Compound & Symmetry & Case & Theory & Result \\
\hline
trigonal RbLiSnCl$_{6}$ & P312 & - & HSE06 & lowest optical phonon at the zone centre (negative if imaginary) 46.80 cm⁻¹ \\
trigonal ZrTa$_{2}$Rh$_{9}$ & P$\bar{3}$m1 & +2% strain along [11$\bar{2}$0], no Poisson relaxation & r2SCAN & lowest optical phonon at the zone centre (negative if imaginary) 89.07 cm⁻¹ \\
cubic Hf$_{2}$Ru$_{6}$C & Fm$\bar{3}$m & - & MACE-MPA-0 (machine-learned potential) & lowest optical phonon at the zone centre (negative if imaginary) 66.95 cm⁻¹ \\
monoclinic Cs$_{2}$CaCd$_{2}$S$_{4}$ & C2/m & - & PBEsol & lowest optical phonon at the zone centre (negative if imaginary) 41.46 cm⁻¹; mean electronic relative permittivity 4.827; long-wavelength refractive index (mean over directions) 2.197 \\